Calculated properties

Task: estimate the LAK + Boltzmann transport with a constant mean free path result for CaPtSi (P213) (r2SCAN structure) (remark: not checked against measurements).
Answer: [ρ(B) − ρ(0)]/ρ(0) (orbital, B ⊥ J, mean of three axes, Bλ = 100 T nm) 0.87 %, [ρ(B) − ρ(0)]/ρ(0) (orbital, B ⊥ J, mean of three axes, Bλ = 1000 T nm) 40 %, orbital Δρ∥/ρ0 averaged over three axes at Bℓ = 100 T·nm 0.38 % and orbital Δρ∥/ρ0 averaged over three axes at Bℓ = 1000 T·nm 7.7 %